First-principles data

HSE06@PBE gives a sheet of brucite MgH2O2 [P-3m1] (2 layers) a computed minimum vertical band gap of 5.025 eV.

WC predicts that monoclinic In$_{2}$Al$_{2}$S$_{5}$O [C2] has a computed E$_{gap}$ of 0.69 eV.

PBE gives ordered In0.25Ga0.25Al0.5N [Pm] a mean In–neighbor distance (4 nearest neighbors) of 2.134 Å and a mean Ga–neighbor distance (4 nearest neighbors) of 1.991 Å.

SevenNet-0 (machine-learned potential) gives the neutral $\mathrm{V_{O}}$ defect (site 3 of 6) in orthorhombic TaNb$_{2}$BiO$_{10}$ [Amm2] (28-atom cell, chemical potentials of the pure elements) a formation energy E$_{f}$ of -1.11 eV.